{"compound": "B7NAs6", "space_group": "I-4m2", "method": "r2SCAN+D3(BJ)", "mh* (harmonic average over directions) [m_e]": 0.253}
{"compound": "Cu2ZrS3", "space_group": "Cc, #9", "method": "PBEsol", "mh* (harmonic average over directions) [m_e]": 0.690}
{"compound": "WSnO4", "space_group": "Pnna", "method": "r2SCAN", "mh* (harmonic average over directions) [m_e]": 1.829}
{"compound": "K2Sb2SSe3", "space_group": "P1, #1", "system": "at 2 GPa", "method": "r2SCAN", "mh* (harmonic average over directions) [m_e]": 0.576}